{"formula": "Ni2CuGa", "sg": "P4/mmm, no. 123", "case": "lattice parameters set to Ni2CuSn values", "xc": "r²SCAN", "Debye temperature from elastic wave velocities [K]": 345.5}
{"formula": "SrNi2Ga5", "sg": "Immm, no. 71", "xc": "r²SCAN", "Debye temperature from elastic wave velocities [K]": 355.6}
{"formula": "NbNiSi", "sg": "Imma, no. 74", "xc": "SevenNet-0 (machine-learned potential)", "Debye temperature from elastic wave velocities [K]": 422.6}
{"formula": "CaMn2NbO6", "sg": "P1, no. 1", "xc": "HSE06", "Debye temperature from elastic wave velocities [K]": 509.0}